Computed values

crystal & case & method & remark & mean energy of the minority-spin Mn d level in the conduction band (above the valence band edge) [eV] & bottom of the minority-spin Mn d level in the conduction band (above the valence band edge) [eV] & top of the minority-spin Mn d level in the conduction band (above the valence band edge) [eV] & filling of the minority-spin Mn d level in the conduction band [%] & share on Mn of the minority-spin Mn d level in the conduction band [%] \\
\hline
SiGe (F-43m) with Mn on 3.12% of the Ge sites (7.3×10²⁰ cm⁻³) & ordered alloy, periodic array of neutral dopants, at the undoped r2SCAN lattice, no spin-orbit coupling & LAK on r2SCAN geometries & not checked against measurements; its carriers are neither clearly free nor bound; the valence band edge is ill-defined & 1.67 & 1.06 & 2.55 & 0.0 & 50 \\